Calculated properties

Task: estimate the r2SCAN result for Sr₂SnN (Cmcm, orthorhombic).
Answer: ratio of the largest to the intermediate plasma frequency (r2SCAN) 2.1

Task: estimate the r2SCAN result for Zr2HIBr5 (Amm2).
Answer: ratio of the largest to the intermediate plasma frequency (r2SCAN) 10.7

Q: What does r2SCAN give for Hf₂SeBr₅ (Cm, monoclinic)?
A: The ratio of the largest to the intermediate plasma frequency (r2SCAN) is 11.3.